DFT results

crystal; space group; system; method; remark; result
Ni₂Co; No. 63; -; DFT-HSE06; -; "density of states within about 0.2 eV of the Fermi level 0.357 states/eV per atom; spin polarisation near the Fermi level -42.58 %; largest spin moment on one atom 2.216 μB"
SnCoIrMn; No. 216; -; DFT-PBEsol; -; "density of states within about 0.2 eV of the Fermi level 0.272 states/eV per atom; mean Fermi velocity 6.038 10⁵ m/s; spin polarisation near the Fermi level 88.15 %; largest spin moment on one atom 3.406 μB"
ordered Sn₀.₅Ge₀.₅P; No. 122; -; optB88-vdW; -; density of states within about 0.2 eV of the Fermi level 0.151 states/eV per atom
TlFe₅; No. 123; -; BLYP; -; "density of states within about 0.2 eV of the Fermi level 0.968 states/eV per atom; spin polarisation near the Fermi level -30.78 %; largest spin moment on one atom 2.525 μB"
Hf₄Si₂CN; No. 164; -; DFT (LDA); -; density of states within about 0.2 eV of the Fermi level 0.317 states/eV per atom
MoFe7; P-6m2; -; DFT-PBEsol; doubtful; "density of states within about 0.2 eV of the Fermi level 1.045 states/eV per atom; largest spin moment on one atom 1.109 μB"
Ni₂PtCo₃FeMn; No. 10; +2.4% biaxial strain in the (001) plane; HSE12; -; "density of states within about 0.2 eV of the Fermi level 0.221 states/eV per atom; spin polarisation near the Fermi level -32.79 %; largest spin moment on one atom 4.028 μB"
ScLaO; No. 129; on the lattice of LaAlO; DFT (LDA); -; density of states within about 0.2 eV of the Fermi level 1.374 states/eV per atom